Within SevenNet-l3i5 (machine-learned potential), the (100) face of MoCo₃Ni₄ in I4/mmm (6.9 Å thick layer) is found to have a surface energy σ of 2.4 J m-2.